Formula & Symmetry & System & Method & Remark & N(E) within ~0.2 eV of E$_F$ [states/eV per atom] \\
\hline
NbAlF$_5$ & Immm, orthorhombic & constrained to the VAlF$_5$ lattice & mBEEF & doubtful: a missing or small moment may come from starting with too little spin, or none & 0.954 \\